formula & symmetry & case & method & result \\
\hline
SbAsBi6 & R3m & - & DFT-r2SCAN & D_calc 8.646 g/cm3; mean nearest-neighbour (NN) spacing 2.894 angstrom; lattice constant a 8.860 angstrom; lattice parameter c 12.29 angstrom; avg. 1NN shell distance (Bi site) 3.000 angstrom \\
CuAuAl2O4 & P-6m2 & 1 + 1 superlattice & DFT-r2SCAN & D_calc 7.462 g/cm3; mean nearest-neighbour (NN) spacing 1.919 angstrom; lattice constant a 2.874 angstrom; lattice parameter c 11.78 angstrom; mean Cu–neighbor distance (2 nearest neighbors) 1.864 angstrom; mean Au–neighbor distance (2 nearest neighbors) 2.121 angstrom \\